| formula | case | theory | remark | result |
|---|---|---|---|---|
| pristine (110) facet of rutile-phase GeO$_{2}$ | etch step CH3Cl(g) → CH3 (on 1 O) + Cl (on 1 Ge) (CH3Cl breaking its C-Cl bond), 1.07 nm² supercell | r2SCAN+rVV10 | sensitive to the slab's thickness | outward dipole moment of the cell with the products adsorbed, relative to the unreacted surface 0.29 e Å |
| β-Si$_{3}$N$_{4}$(0001) surface with 6.0 OH groups and 6.0 NH groups per nm² | etch step (*N)2(*NH)Si(OH) + H2O(g) → (*N)(*NH)Si(OH)2 + *NH (H2O breaking the Si-N back bond (to *N), with a neighbouring group of the surface as the proton's relay), 1.50 nm² supercell | r2SCAN+rVV10 | the surface is metastable, as it has a lower form | outward dipole moment of the cell with the products adsorbed, relative to the unreacted surface 0.54 e Å |
| otherwise clean GaP(110) | reaction PH3(g) + Cl* → PH2* + HCl(g) (exchange with a surface group; the molecule's H atom bonds to the surface group's Cl atom, and the rest of the molecule stays on the surface) at a surface Ga atom, a neighbouring P bears H, 1.25 nm² cell | r2SCAN+rVV10 | the saddle may be that of another motion | out-of-plane dipole moment change per cell from the starting surface to the transition state (outward positive) 0.32 e Å |
| H-covered Si(110) with one adatom bound to each topmost Si | etch step (*Si)(*SiH)SiF2 + F2(g) → (*Si)SiF3 + *SiHF (F2 breaking the Si-Si chain bond; once the site has reacted with 1 HF), 1.25 nm² supercell | r2SCAN+rVV10 | the molecule's second half may instead land elsewhere or escape | outward dipole moment of the cell with the products adsorbed, relative to the unreacted surface -0.08 e Å |